First-principles data

crystal; space group; method; calculated band gap [eV]; lab value
As4O6; Cmcm; DD-RSH-CAM with r²SCAN's spin-orbit coupling; 7.48; As4O6 (phase not stated): band gap 4.0 eV